compound  space group  method  figure of merit zT at 300 K and optimal hole doping, with κl from first principles
Ag2CdSiTe3S  Cm  derived from AMSET without the carriers' screening of phonons (r2SCAN's bands fitted to HSE06's, with spin-orbit coupling), and from the phonons' Boltzmann equation (r2SCAN+rVV10)  0.30
GaAl3Sb4  P-43m  derived from AMSET without the carriers' screening of phonons (r2SCAN's bands fitted to HSE06's, with spin-orbit coupling), and from the phonons' Boltzmann equation (r2SCAN+rVV10)  0.01